First-principles data

Compound  Case  Method  Remark  Change in the electron optical mass on including SOC (rigid bands of the undoped host filled with as many electrons) [%]
Zn2SnO4 (P4122) with Ta on 6.25% of the Sn sites (7.7×10²⁰ cm⁻³)  periodic array of neutral dopants, at the undoped r2SCAN lattice  r²SCAN  the same calculation in HSE06 missed its lab check  0.0